First-principles data

Crystal	Space group	Functional	Result
rhombohedral MnTeF2	R-3m, No. 166	r2SCAN+U+rVV10	log moment slope with log volume 0.00; hydrostatic bulk modulus 18.5 GPa
rhombohedral SrBiIn2O6	R3, No. 146	r2SCAN	electrons per atom (filled shells, In 5p) 0.7; band centre from the valence band top (filled shells, In 5p) -3.59 eV; electrons per atom (filled shells, O 2p) 5.0; band centre from the valence band top (filled shells, O 2p) -2.57 eV
orthorhombic Sr2Rh3Ir2B4	Fmmm, No. 69	r2SCAN	absorption of a small sphere in water (400 to 700 nm) 17 μm²/μm³; absorption of a small sphere in water (700 to 1350 nm) 5.4 μm²/μm³
hexagonal LaIrGe	P63/mmc, No. 194	r2SCAN	quadrupole coupling size (Ge) 47.5 MHz; highest NQR line (Ge) 7.91 MHz